Simulation summary

- a Si dangling bond (backed by three Si) with N in place of the Si near the interface of SiO2 on Si(001), 0.8 Å into the Si from interface 2: r²SCAN (remark: one site in one model; shallow levels aren't counted) stable charge state throughout the Si band gap 0.00 e
- regular Hf atom (as a self-trapping site) near the interface of HfO2/SiO2 on Si(001) (model 2), 0.5 Å into the amorphous SiO2 from interface 2, the first interface of SiO2 with HfO2, at a site bonded to 5 O: HISS (remark: one site in one model; shallow levels aren't counted) stable charge state throughout the Si band gap 0.00 e
- interstitial O near the interface of Hf0.5Zr0.5O2/SiO2 on Si(001), 0.2 Å into the amorphous SiO2 from interface 3, the second interface of SiO2 with Hf0.5Zr0.5O2, bonded to 1 Hf + 2 Si at charge -2: TASK (remark: one site in one model; shallow levels aren't counted) stable charge state throughout the Si band gap -2 e
- nitrogen substituting for silicon with added hydrogen close to the interface between Si3N4 and Si(001), at a depth of 9.0 Å in the Si from interface 2: HISS (remark: one site in one model; shallow levels aren't counted; the passivant doesn't stay bonded at the defect) stable charge state throughout the Si band gap 0.00 e
- gallium on the silicon site near the Si4O5N2/silicon(001) interface, a-Si4O5N2 side, 1.6 Å from interface 2, local coordination 1 N + 3 O: r²SCAN (remark: one site in one model; shallow levels aren't counted) stable charge state throughout the Si band gap -1 e